[r2SCAN+SOC] cubic SmTl3 [Pm-3m, cubic]: near-Fermi-level density of states (DOS, window half-width ≈ 0.2 eV) = 1.133 states/eV per atom, largest local magnetic moment (spin contribution) = 5.400 μB, magnitude of the largest atomic orbital magnetic moment = 0.736 μB
[SG4] orthorhombic In2NiSc2Sn4 [Cmmm, orthorhombic]: near-Fermi-level density of states (DOS, window half-width ≈ 0.2 eV) = 0.540 states/eV per atom
[r2SCAN+D3(BJ)-ATM] ilmenite-type O3SnZn [R-3, rhombohedral], phosphorus-for-zinc substitution, with 25% phosphorus: net spin magnetization integrated over the cell = 1 μB, largest local magnetic moment (spin contribution) = 0.166 μB
[HSE03+SOC] tetragonal Ge3LaRu [I4mm, tetragonal]: calculated bandgap = 0.0 eV